Q: What does SG4 give for In7N2P5 [I-4m2, #119]?
A: The V/N is 22.1 Å^3/atom.